compound & symmetry & case & theory & remark & result \\
\hline
Hg$_6$S$_2$SeTe$_3$ & No. 8 & ε$_{biax}$ = +2% in the (001) plane, all other strains zero & LDA & - & E(ε) − E(0) 7.804 meV atom⁻¹; ⟨σ$_∥$⟩ (tension positive) 2.070 GPa \\
NiCoO$_2$ & No. 10 & ε$_{biax}$ = +2.4% in the (100) plane, all other strains zero & rigid-ion Morse (force field) & doubtful & E(ε) − E(0) 13.20 meV atom⁻¹; ⟨σ$_∥$⟩ (tension positive) 8.863 GPa \\
cubic BiRb$_3$ & - & [111] axis strained uniaxially by -0.75% & PBE & - & E(ε) − E(0) 0.175 meV atom⁻¹; σ (uniaxial, tension positive) -0.162 GPa \\
GaSc$_4$Y$_3$N$_8$ & No. 47 & uniaxial [100] strain of +2%, laterally clamped & r2SCAN & - & E(ε) − E(0) 5.530 meV atom⁻¹; σ (uniaxial, tension positive) 7.014 GPa \\
K$_2$ClBr & No. 166 & ε$_{biax}$ = +1% in the (0001) plane, all other strains zero & MACE-MPA-0 (machine-learned potential) & - & E(ε) − E(0) 0.845 meV atom⁻¹; ⟨σ$_∥$⟩ (tension positive) 0.378 GPa \\
Ga2SbAs & Pmm2 & +1% biaxial strain in the (001) plane & MACE-MPA-0 (machine-learned potential) & - & E(ε) − E(0) 1.059 meV atom⁻¹; ⟨σ$_∥$⟩ (tension positive) 0.629 GPa \\
GaIn$_3$O$_6$ & No. 146 & biaxial ε$_∥$ = -1.2%, (0001) plane & r2SCAN+D3(BJ) & - & E(ε) − E(0) 3.940 meV atom⁻¹; ⟨σ$_∥$⟩ (tension positive) -4.546 GPa \\
GeSe & - & sheet, uniaxial Δa/a$_0$ = +4.8%, with a the shortest lattice vector & PBEsol & - & E(ε) − E(0) 11.72 meV atom⁻¹; uniaxial stress (tension positive) 2.026 N/m \\
AlGa$_2$P$_3$ & No. 9 & [001] axis strained uniaxially by +1.5% & SevenNet-0 (machine-learned potential) & - & E(ε) − E(0) 1.215 meV atom⁻¹; σ (uniaxial, tension positive) 1.266 GPa \\
2H-SiC & P63mc & +2% biaxial strain in the (0001) plane, other dimensions held & Tersoff (force field) & - & E(ε) − E(0) 15.03 meV atom⁻¹; ⟨σ$_∥$⟩ (tension positive) 11.13 GPa \\
Zn2TeSe & P-4m2 & -1% biaxial strain in the (100) plane & RPBE & - & E(ε) − E(0) 1.312 meV atom⁻¹; ⟨σ$_∥$⟩ (tension positive) -0.807 GPa \\
low quartz (SiO$_2$) & - & biaxial ε$_∥$ = -0.75%, (11-20) plane & PBE+D3(BJ) & - & E(ε) − E(0) 0.490 meV atom⁻¹; ⟨σ$_∥$⟩ (tension positive) -0.832 GPa \\
Zn$_3$MgO$_4$ & No. 121 & biaxial ε$_∥$ = +0.75%, (100) plane & PET-OMat-S (machine-learned potential) & - & E(ε) − E(0) 0.498 meV atom⁻¹; ⟨σ$_∥$⟩ (tension positive) 0.826 GPa \\
I-AuBr & - & biaxial ε$_∥$ = -1%, (110) plane & PBE+D3(BJ) & - & E(ε) − E(0) 0.275 meV atom⁻¹; ⟨σ$_∥$⟩ (tension positive) -0.159 GPa \\
In$_7$Cu$_2$Ag$_2$Au & No. 3 & biaxial ε$_∥$ = -3%, (001) plane & r2SCAN & doubtful & E(ε) − E(0) 8.520 meV atom⁻¹ \\
CoFe$_4$ & No. 69 & biaxial ε$_∥$ = +2%, (001) plane & SevenNet-0 (machine-learned potential) & doubtful: it relaxed to a cell whose proportions differ from the given one's by over 8% & E(ε) − E(0) 5.334 meV atom⁻¹; ⟨σ$_∥$⟩ (tension positive) 2.701 GPa \\
Al$_2$AsSb & No. 216 & biaxial ε$_∥$ = -1%, (001) plane & MACE-MPA-0 (machine-learned potential) & - & E(ε) − E(0) 1.295 meV atom⁻¹; ⟨σ$_∥$⟩ (tension positive) -0.792 GPa \\
MgTe$_3$ & No. 113 & ε$_{biax}$ = -3% in the (001) plane, all other strains zero & PBEsol & - & E(ε) − E(0) 20.83 meV atom⁻¹; ⟨σ$_∥$⟩ (tension positive) -3.619 GPa \\
Tl$_8$C$_4$Te$_2$SeS & No. 160 & biaxial ε$_∥$ = +2%, (11-20) plane & PBE+D4 & doubtful: it includes the strain energy of another functional's geometry & E(ε) − E(0) -0.838 meV atom⁻¹ \\
TiO2 & P6422 & -2% biaxial strain in the (0001) plane & Buckingham (force field) & - & E(ε) − E(0) 1.964 meV atom⁻¹; ⟨σ$_∥$⟩ (tension positive) -0.731 GPa \\
lonsdaleite Ge & - & biaxial ε$_∥$ = +1.5%, (0001) plane & SevenNet-l3i5 (machine-learned potential) & - & E(ε) − E(0) 3.207 meV atom⁻¹; ⟨σ$_∥$⟩ (tension positive) 1.394 GPa \\
SnHfPb$_2$O$_6$ & No. 25 & biaxial ε$_∥$ = +1%, (010) plane & PBE & - & E(ε) − E(0) 1.786 meV atom⁻¹; ⟨σ$_∥$⟩ (tension positive) 2.217 GPa \\
Ta2VN3 & P-6 & -0.8% uniaxial strain along [1-100] & PET-OMAD-S (machine-learned potential) & - & E(ε) − E(0) 0.628 meV atom⁻¹; σ (uniaxial, tension positive) -2.711 GPa \\
Ga$_6$P$_2$AsSb$_3$ & No. 156 & [0001]–[11-20] shear strain: +3% & PBEsol & - & E(ε) − E(0) 2.243 meV atom⁻¹; shearing stress (τ) 0.975 GPa \\
FeB-type HfSi & - & biaxial ε$_∥$ = +1%, (001) plane & SevenNet-0 (machine-learned potential) & - & E(ε) − E(0) 2.810 meV atom⁻¹; ⟨σ$_∥$⟩ (tension positive) 2.577 GPa \\
NaZnAs & P4/nmm & +2.25% biaxial strain in the (001) plane & SevenNet-l3i5 (machine-learned potential) & - & E(ε) − E(0) 3.934 meV atom⁻¹; ⟨σ$_∥$⟩ (tension positive) 1.317 GPa \\
SnTi$_2$Ba$_3$O$_9$ & No. 35 & [010] axis strained uniaxially by +1.2% & PBEsol & - & E(ε) − E(0) 1.455 meV atom⁻¹; σ (uniaxial, tension positive) 3.116 GPa \\
rutile MgF$_2$ & No. 136 & biaxial ε$_∥$ = -1%, (001) plane & SevenNet-0 (machine-learned potential) & - & E(ε) − E(0) 1.181 meV atom⁻¹; ⟨σ$_∥$⟩ (tension positive) -1.712 GPa \\
ThCN & No. 12 & ε$_{biax}$ = +2% in the (100) plane, all other strains zero & PBEsol & - & E(ε) − E(0) 9.978 meV atom⁻¹; ⟨σ$_∥$⟩ (tension positive) 4.622 GPa \\
Cd$_2$Ba$_3$Sb$_4$ & No. 12 & uniaxial [010] strain of +2%, laterally clamped & WC & - & E(ε) − E(0) 2.726 meV atom⁻¹; σ (uniaxial, tension positive) 1.250 GPa \\
Al$_6$AgAuHf$_4$ & No. 12 & ε$_{biax}$ = +2% in the (001) plane, all other strains zero & PBEsol & doubtful & E(ε) − E(0) 13.22 meV atom⁻¹ \\
HfO2 & P42/nmc & -1% biaxial strain in the (001) plane & PBE & - & E(ε) − E(0) 3.946 meV atom⁻¹; ⟨σ$_∥$⟩ (tension positive) -5.932 GPa \\